Computed values

Within r2SCAN+rVV10, BaPtC2 (P4/nmm, No. 129) is found to have a volumetric mass density of 6.69 g/cm^3, an E_hull (compound itself excluded from the hull) of 115 meV/atom and an E_coh of 6.29 eV/atom.

CeGdSc2O6 (Pmc21) was studied in r2SCAN+U, where its volumetric mass density equals 6.25 g/cm^3 and its E_hull (compound itself excluded from the hull) equals 3 meV/atom.